First-principles data

monoclinic LaY2Sc3O9 in Cm, #8 | r2SCAN meta-GGA | effective mass of electrons 1.10 m₀
orthorhombic SrAu2SnS4 in I222, #23, (100) face, 9.7 Å thin film | DFT (PBEsol) | specific surface energy 0.6 J/m^2
cubic MgHfPtPd in F-43m, #216, (110) face, 11.4 Å thin film | HISS | work function Φ 4.1 eV
orthorhombic Ga4NP2As in Pmm2, #25, neutral P on the N site, calculated in a cell of 32 atoms | r2SCAN meta-GGA | average outward movement of the atoms coordinating the defect site 0.276 angstrom | maximum atomic displacement in the host lattice 0.304 angstrom
ilmenite-type ZnTiO3, As-on-Zn substitution, sublattice concentration 1/8 | MACE-MPA-0+D3(BJ) (machine-learned potential) | substitutional energy 1.8 eV
monoclinic Tl5BiTe4 in C2/m, #12 | HSE06 hybrid DFT | a-axis lattice constant 20.43 angstrom | lattice constant b 4.601 angstrom | lattice parameter c 8.214 angstrom | density 7.807 g/cm^3 | avg. NN distance rNN 3.203 angstrom | β (conventional cell) 106.3 deg
hexagonal InGaSeTe in P63mc, #186 | HSE06+D3 | calculated energy band gap 1.3 eV
MgV2O6 in C2/m, Ti substituting for V, 1 in 12 | LDA+U | total spin moment ms of the cell 1 Bohr magnetons | largest atomic spin magnetic moment 0.401 Bohr magnetons